{"compound": "SrGa2P2", "space_group": "No. 194", "method": "DFT-r2SCAN", "me* [m_e]": 0.34}
{"compound": "CdPuF6", "space_group": "No. 225", "method": "DFT-r2SCAN", "me* [m_e]": 6.20}
{"compound": "RhPO4", "space_group": "No. 74", "method": "DFT-r2SCAN", "me* [m_e]": 1.10}
{"compound": "Rb3Np3ZrS8", "space_group": "R-3m", "method": "r2SCAN+rVV10", "me* [m_e]": 0.44}
{"compound": "CsSrGaF6", "space_group": "No. 149", "method": "DFT-r2SCAN", "me* [m_e]": 0.59}
{"compound": "Ge3As2P", "space_group": "C2/m", "method": "r2SCAN+rVV10", "me* [m_e]": 0.40}
{"compound": "Cs3PdCl7", "space_group": "No. 127", "method": "r2SCAN+rVV10", "me* [m_e]": 5.80}
{"compound": "InCmCl6", "space_group": "No. 5", "method": "r2SCAN+rVV10", "me* [m_e]": 1.50}
{"compound": "Rb2KTlBr4", "space_group": "P2/m", "method": "r2SCAN+rVV10", "me* [m_e]": 0.63}
{"compound": "Nd4S3Br6", "space_group": "C2/c", "method": "r2SCAN+rVV10", "me* [m_e]": 2.40}
{"compound": "Au3NbTe2Se2", "space_group": "No. 35", "method": "r2SCAN+rVV10", "me* [m_e]": 0.62}
{"compound": "TlH5P2O8", "space_group": "No. 15", "method": "DFT-r2SCAN", "me* [m_e]": 1.20}
{"compound": "SrYAgSe3", "space_group": "No. 12", "method": "r2SCAN+rVV10", "me* [m_e]": 0.42}
{"compound": "huntite-type YCr3(BO3)4", "method": "r2SCAN+U", "me* [m_e]": 4.20}
{"compound": "LaYTi2O6", "space_group": "No. 26", "method": "r2SCAN+U", "me* [m_e]": 2.70}
{"compound": "Sr3O2(SO4)", "space_group": "Cmc21", "method": "DFT-r2SCAN", "me* [m_e]": 0.51}
{"compound": "Cl", "space_group": "Cmce", "method": "r2SCAN+rVV10", "me* [m_e]": 2.50}
{"compound": "Na2SrTa2O7", "space_group": "No. 139", "method": "DFT-r2SCAN", "me* [m_e]": 0.47}
{"compound": "PdIrVO6", "space_group": "No. 163", "method": "DFT-r2SCAN", "me* [m_e]": 0.81}
{"compound": "KAs4O6Br", "space_group": "P6/mmm", "method": "r2SCAN+rVV10", "me* [m_e]": 0.90}
{"compound": "Ti(SeO3)2", "space_group": "No. 14", "method": "DFT-r2SCAN", "me* [m_e]": 2.00}
{"compound": "C8H8N2O4S2", "space_group": "P21/c", "method": "r2SCAN+rVV10", "me* [m_e]": 2.10}
{"compound": "K2NaPmBr6", "space_group": "P21/c", "method": "r2SCAN+rVV10", "me* [m_e]": 9.30}
{"compound": "Ba2Cu2ThS5", "space_group": "No. 12", "method": "DFT-r2SCAN", "me* [m_e]": 0.64}
{"compound": "rankinite (Ca3Si2O7)", "method": "DFT-r2SCAN", "me* [m_e]": 0.55}
{"compound": "H10B2N2", "space_group": "No. 7", "method": "r2SCAN+rVV10", "me* [m_e]": 1.40}
{"compound": "TlGaO2", "space_group": "No. 46", "method": "DFT-r2SCAN", "me* [m_e]": 0.53}
{"compound": "C6H4N2O5", "space_group": "No. 19", "method": "r2SCAN+rVV10", "me* [m_e]": 5.40}
{"compound": "Sn2SiF8", "space_group": "No. 12", "method": "r2SCAN+rVV10", "me* [m_e]": 1.60}
{"compound": "Sr4BiS2", "space_group": "No. 63", "method": "r2SCAN+rVV10", "me* [m_e]": 0.38}
{"compound": "Sr2MgBi2", "space_group": "No. 36", "method": "r2SCAN+rVV10", "me* [m_e]": 0.22}
{"compound": "Na2SrPbBr6", "space_group": "No. 146", "method": "r2SCAN+rVV10", "me* [m_e]": 1.30}